Calculated properties

formula  space group  system  functional  remark  result
rutile-structured TiO2  -  (101) film at 0% biaxial strain, space group P42/mnm, the ideal rutile cell's axes, single domain at 0 K and fixed strain  r²SCAN+rVV10 with PBEsol's Born charges and ε∞  this method missed its lab check; functionals disagree over twofold along one direction; undoped rutile TiO2 comes out much too soft  directionally averaged static relative permittivity ε_r 325; zero-frequency dielectric constant for E ⊥ film plane 389; static dielectric tensor component ε_aa 267; b-axis static dielectric constant 269; ε_c(0) 439
diamond cubic Si  Fd-3m  N on Si's site next to interstitial O, charge 0, C1 symmetry, local vibrational mode: the highest of 4, an asymmetric Si-O-Si stretch  r2SCAN  -  fraction of the mode's kinetic energy localized on the defect's O atom 0.80; fraction of the mode's kinetic energy on a Si atom 1.62 Å from the defect's O atom 0.12; fraction of the mode's kinetic energy on a Si atom 1.64 Å from the defect's O atom 0.08; angle of the mode eigenvector to a ⟨111⟩ axis at the defect's oxygen atom 4 degrees
gas-phase reaction HfCl4 + SiF(OH)(OSiH3)2 → Hf(OSiF(OSiH3)2)Cl3 + HCl  -  second reactant: a molecular model of a silanol beside a fluoride; surface modeled: silica  ωB97M-V//ωB97X-D3(BJ)  another of the model's groups binds in the highest saddle, which may lie too low  quantum tunnelling correction factor at 100 °C from the Eckart model for the highest transition state 1; quantum tunnelling correction factor at 200 °C from the Eckart model for the highest transition state 1; quantum tunnelling correction factor at 300 °C from the Eckart model for the highest transition state 1; quantum tunnelling correction factor at 400 °C from the Eckart model for the highest transition state 1
[MoO2(OH)2(H2O)](aq) + C4H6O6(aq) = [MoO2(C4H5O6)(OH)(H2O)](aq) + H2O  -  ligand, in any protonation state: L-tartrate  ωB97M-V/SMD//B3LYP-D4 with 12 explicit outer waters  not checked against measurements, and ωB97M-V/SMD's mean absolute error on binding constants is 1.8 log units  logarithm of the equilibrium constant (log_10 K) at 25 °C 7.4; standard Gibbs free energy of reaction at 25 °C -42.3 kJ/mol
melt-quenched amorphous InGaZnO4 (quench rate 270 K/ps)  -  O atom (of a hydroxyl; neighbours Ga at 1.85 Å (which has 4 O), Zn at 1.99 Å (4 O); H at 0.975 Å; 0.98 Å from the defect) at an O vacancy holding two H (charge +2; as one H on metal and a hydroxyl; the missing O was bonded to 1 In, 1 Ga and 2 Zn; nearest metals Ga at 1.8 Å, In at 2.1 Å, Zn at 2.4 Å, Zn at 2.5 Å and In at 3.5 Å)  HSE06 on r²SCAN geometries  such values missed their lab check; a learned potential made the glass  ¹⁷O quadrupolar coupling constant C_Q -6.22 MHz; electric-field-gradient (EFG) asymmetry η 0.52
amorphous Al2O3  -  reaction Al-O + HCl → Al-Cl + H-O of one molecule with one Al-O bond, at one 1.79 Å bond picked as typical, with the attacked Al bonded to 4 O, and the leaving O to 3 Al at angles of 125° and 134° to the bond  PBE0-D3(BJ) on r²SCAN+rVV10 geometries  the same calculation in r2SCAN+rVV10 missed its lab check on reaction energies; a learned potential made the glass; other bonds change too; the search is unsure in glasses with a metal; the molecule falls apart with no barrier  E(product) − E(empty glass) − E(free molecule) 1.89 eV
non-crystalline ZrO2  -  reaction Zr-O + H2O → Zr-OH + H-O of one molecule with one Zr-O bond, bond selected as typical, Zr–O distance 2.02 Å, first shell of 7 O for the attacked Zr and 3 Zr for the leaving O, Zr–O–Zr angles involving the bond 107°, 145°  PBE0-D3(BJ) on r²SCAN+rVV10 geometries  not checked against measurements; a learned potential made the glass; other bonds change too; the search is unsure in glasses with a metal  relative energy ΔE of the reactant complex (free gas + empty glass = 0) 0.48 eV
polar orthorhombic (Pca21) Hf0.5Zr0.5O2 with Se on 3.12% of the anion sites  -  0 GPa, Hf16Zr16O62Se2 quasirandom supercell, single configuration, single domain, 1-axis on the long axis, 3-axis on the polarization vector as defined from cubic fluorite  LDA  not checked against measurements  piezoelectric tensor component e33 -1.83 C m⁻²; piezoelectric tensor component e31 -0.93 C m⁻²; piezoelectric tensor component e32 -1.88 C m⁻²; piezoelectric tensor component e15 -0.19 C m⁻²; piezoelectric tensor component e24 0.56 C m⁻²